Calculated properties

Calculations on Al on Si's site next to S on O's site in α-quartz SiO2 (P3221) (charge -1, atom: O with 1 Si at 1.58 Å and 1 Al at 1.73 Å, 1.7 Å from the defect) with r2SCAN yield a ground-state partial charge on oxygen from Bader analysis of -1.62 e and an O Bader charge variation ΔQ with respect to the perfect lattice of 0.00 e.

With r2SCAN on r2SCAN+rVV10 geometries, we obtain for an O atom (in C2H7OSi; bonded to H and Si, and to Hf of the surface) of the adsorbed product of the step O-SiMe2(NMe2)* + H2O → O-SiMe2(OH)* + HNMe2 (earlier: SiMe2(NMe2)2 binds at O-H and loses NMe2 as HNMe2) on hydroxylated monoclinic HfO2(-111), with 2.3 terminal OH and 2.3 bridging OH per nm² (coverage 0.76 per nm²) (remark: the product may have lower forms) an initial-state Bader charge of O (no core hole) of -1.46 e, a QTAIM charge of O in the presence of the core hole, including the hole's charge of -1.05 e and a ΔN_Bader of the adsorbate (core-hole state minus ground state, overestimates charge transfer) of 0.19.

Calculations on a surface O atom (bonded to 2 Al, and to Si of the adsorbate; 0.1 Å above the adsorbate-free surface's top heavy atom) beside the adsorbed product of the step SiMe2(NMe2)2 → SiMe2(NMe2)* + NMe2* on bare α-Al2O3(0001) (coverage 0.73 per nm²) with r2SCAN on r2SCAN+rVV10 geometries (remark: the product may have lower forms) yield an initial-state Bader charge of O (no core hole) of -1.68 e and a QTAIM charge of O in the presence of the core hole, including the hole's charge of -0.98 e.

Calculations on a surface O atom (bonded to O and 2 Ga; 2.4 Å below the adsorbate-free surface's top heavy atom; one of 2 alike) beside reacted XeF2 (split into Xe (on Zn) and 2 × F (on Ga)) on bare a-InGaZnO4 (0.86 nm⁻² coverage) with r2SCAN on r2SCAN+rVV10 geometries (remark: one small patch, and a learned potential made the glass; other products may be lower; less sure, as electrons probably drifted into a level that the hole pulls down) yield a QTAIM charge of O in the presence of the core hole, including the hole's charge of -0.44 e.